Calculations on a zinc dopant on a silicon site in zirconium silicide (ZrSi2) (Cmcm) (most stable of the symmetry-inequivalent sites) with DFT (r2SCAN) (remark: not checked against measurements) yield a solution energy (against bulk Zn and bulk Si) of 0.04 eV.